{"compound": "ZrCaCSe", "space_group": "P3m1, no. 156", "method": "vdW-DF", "formation energy [eV atom⁻¹]": -0.68}
{"compound": "NbAlBa2O6", "space_group": "P4/mmm, no. 123", "method": "PW91", "remark": "doubtful: it includes the strain energy of another functional's geometry", "formation energy [eV atom⁻¹]": -2.90}
{"compound": "CuZnGe2O6", "space_group": "R3", "method": "MACE-MPA-0 (machine-learned potential)", "formation energy [eV atom⁻¹]": -1.41}
{"compound": "Al4P3Bi", "space_group": "Amm2", "method": "PET-OMAD-S (machine-learned potential)", "formation energy [eV atom⁻¹]": -0.31}
{"compound": "Al2AsSb", "space_group": "Ima2, no. 46", "method": "LAK", "remark": "doubtful: it includes the strain energy of another functional's geometry", "formation energy [eV atom⁻¹]": -0.36}
{"compound": "Ti3SnCGe3", "space_group": "Cm, no. 8", "method": "DFT (PBE)", "formation energy [eV atom⁻¹]": -0.11}
{"compound": "Sn2SSe2Te", "space_group": "P-3m1, no. 164", "method": "MACE-MPA-0 (machine-learned potential)", "remark": "doubtful: it includes the strain energy of another functional's geometry", "formation energy [eV atom⁻¹]": -0.09}
{"compound": "Al3NPAs", "space_group": "P3m1, no. 156", "method": "vdW-DF-cx", "formation energy [eV atom⁻¹]": -0.57}